First-principles data

Formula & System & Functional & Remark & Passivation reaction energy (negative if exothermic) exchanging atoms with grey As and Si (Fermi level at mid-gap of Si) [eV] \\
\hline
Si dangling bond (backed by two O and one Si) with As in place of the Si near the interface of SiO2 on Si(001) (model 2) & 0.9 Å deep in a-SiO2, measured from interface 1 & HISS & one site in one model; the defect moves or rebonds away from this site; not checked against measurements & 2.62 \\